First-principles data

1. Ba2B3S6I (space group R32): HSE06 net magnetization 0.00 μB per atom
2. KTlPb (space group #129): a learned potential, Reuss's bound at 300 K, on a structure that the potential relaxed and DFT didn't bulk modulus in the Reuss approximation at 300 K computed with a machine-learned force field 18 GPa